## amorphous InGaZnO4, Ga atom (bonded to 4 O; 3.05 Å from the defect) at an O vacancy holding one H (charge -1; as H on metal; the missing O was bonded to 3 In and 1 Ga; nearest metals Ga at 2.0 Å, Ga at 2.2 Å, In at 2.3 Å, In at 2.3 Å and In at 2.9 Å)
HSE06 on r2SCAN geometries results
remark: such values missed their lab check; a learned potential made the glass; metals trap two of the electrons, and in HSE06 such forms are almost never as stable as charge +1; includes a lasting rearrangement of the glass; the sign means little, as η is near 1
⁷¹Ga C_Q: -12.1 MHz